First-principles data

iron (Fe) [Fm-3m] / DFT (LDA) (remark: doubtful) / DOS within ~0.2 eV of EF 1.569 states/eV per atom / average electron speed at the Fermi level 3.865 10⁵ m/s / isotropic shear modulus μ (Hill approximation) 205.4 GPa / Hill Young's modulus EH 515.2 GPa / c11 518.3 GPa / c12 264.2 GPa [measured: Fe (Im-3m): shear modulus 81.4 GPa (polycrystal, 293 K, soft), Young's modulus 210 GPa (welded)]
In2BAs3 [P3m1] / DFT-r2SCAN / DOS within ~0.2 eV of EF 0.050 states/eV per atom
D023 ZrAl3 [I4/mmm], +3% biaxial strain in the (001) plane / DFT-r2SCAN / DOS within ~0.2 eV of EF 0.282 states/eV per atom / total energy per atom referenced to zero strain 24.23 meV atom⁻¹ / mean in-plane normal stress in the tension-positive convention 7.019 GPa
TiHf2CN2 [P3m1], +1% biaxial strain in the (11-20) plane / DFT-PBE / DOS within ~0.2 eV of EF 0.311 states/eV per atom / total energy per atom referenced to zero strain 3.449 meV atom⁻¹ / mean in-plane normal stress in the tension-positive convention 5.047 GPa
ordered Ta0.5Nb0.5Mn2 [F-43m] / LDA (VWN) / DOS within ~0.2 eV of EF 1.712 states/eV per atom / largest atomic spin magnetic moment 0.000 μB
diiron silicide (Fe2Si) [P6_3/mmc] / revTPSS / DOS within ~0.2 eV of EF 0.845 states/eV per atom / electron spin polarization in an energy window around EF -42.64 % / largest atomic spin magnetic moment 2.132 μB
WNbSi4 [Amm2], -1.2% biaxial strain in the (010) plane / DFT-PBEsol / DOS within ~0.2 eV of EF 0.572 states/eV per atom / mean in-plane normal stress in the tension-positive convention -4.085 GPa
TiNbSiGe [Pmmm], on the lattice of ZrTiSiGe / DFT-PBEsol / DOS within ~0.2 eV of EF 0.684 states/eV per atom / average electron speed at the Fermi level 4.239 10⁵ m/s
AlPb3 [P-6m2] / DFT-PBE / DOS within ~0.2 eV of EF 0.579 states/eV per atom / average electron speed at the Fermi level 9.408 10⁵ m/s
Fe2Pt3Pd3 [P4mm] / PW91 / DOS within ~0.2 eV of EF 0.982 states/eV per atom / electron spin polarization in an energy window around EF -40.28 % / largest atomic spin magnetic moment 3.205 μB
LuIn3 [Pm-3m] / DFT-PBEsol (remark: doubtful) / DOS within ~0.2 eV of EF 0.416 states/eV per atom
TaNbN2 [P-6m2], +3.6% biaxial strain in the (10-10) plane / WC / DOS within ~0.2 eV of EF 0.177 states/eV per atom / average electron speed at the Fermi level 4.183 10⁵ m/s